With DFT (PBEsol), we obtain for Cu2InAlTe4 in I-4 an electron effective mass of 0.06 m_e. Calculations on KNaZr2O6 in Cm with DFT (r2SCAN) yield an electron effective mass of 1.24 m_e. Calculations on Al7P2As2Sb3 in I-4m2 with hybrid DFT (HSE06) yield an electron effective mass of 0.25 m_e. Calculations on PNSe in P3_2 with DFT (LDA) yield an electron effective mass of 1.11 m_e.